Computed values

crystal, space group, theory, effective mass of electrons [mₑ]
C₁₀H₁₇N₅O₅, P2₁, r²SCAN+rVV10, 8.30
Lu₂TiO₅, Pnma, DFT (r2SCAN), 2.50